With DFT-r2SCAN, we obtain for a substitutional gold impurity at the zirconium site in orthorhombic CaZrO₃ [Pnma, No. 62] (1 of 8 replaced) a net spin magnetisation per cell of 1 μ_B and a largest single-site spin moment (m_max) of 0.396 μ_B.

Calculations on a substitutional tellurium impurity at the bromine site in tetragonal Rb₂CdCl₂Br₂ [I4/mmm, No. 139] (1 of 10 replaced) with DFT-PBEsol yield a net spin magnetisation per cell of 1 μ_B and a largest single-site spin moment (m_max) of 0.509 μ_B.

With DFT-PBEsol, we obtain for a substitutional iridium impurity at the hafnium site in monoclinic HfS₃ [P2₁/m, No. 11] (doped with 25% iridium) a net spin magnetisation per cell of 1 μ_B and a largest single-site spin moment (m_max) of 0.401 μ_B.

Calculations on a substitutional phosphorus impurity at the selenium site (next to 3 Pt) in trigonal Sn₃PtS₆Se₂ [P3m1, No. 156] (1 of 6 replaced) with DFT-r2SCAN yield a net spin magnetisation per cell of 1 μ_B and a largest single-site spin moment (m_max) of 0.267 μ_B.